Computed values

formula, system, theory, remark, substrate work function before coating [eV]
bare Cu(111), "ordered monolayer of the phosphonic acid C4H11O3P (R-PO(OH)2 → RPO3H* + ½ H2, R = butyl), 4.55 molecules per nm², 1 per cell", optB88-vdW on rev-vdW-DF2 geometries, not checked against measurements; noisy by about 0.05 eV, 5.09